rev-vdW-DF2 predicts that solid Eu(C2H12B2N)3(thf) (C2H12B2N has SMILES [BH3-][N+]([BH3-])(C)C) (molecular crystal, space group Pca21, 8 formula units per primitive cell, an ordered model of a disordered crystal) has a mean Eu-O bond length of 2.472 Å, a mean Eu-B bond length of 2.818 Å, a shortest intermolecular H-H contact of 1.90 Å, a shortest intermolecular C-H contact of 2.71 Å and a shortest intermolecular B-H contact of 2.88 Å.